GaN, Mg_Ga–P_N, charge 0, spin 1/2, about C3v symmetry, nucleus: Ga with 4 N at 1.94 to 1.95 Å, 4.6 Å from the atom with the most spin, mean of 6 alike by HSE06 hybrid DFT (remark: the isotropic part lacks core polarization) => ⁶⁹Ga A-tensor eigenvalue of least magnitude -5.21 MHz, intermediate-magnitude principal value of the ⁶⁹Ga hyperfine tensor -7.54 MHz, largest-magnitude principal value of the ⁶⁹Ga hyperfine tensor -7.87 MHz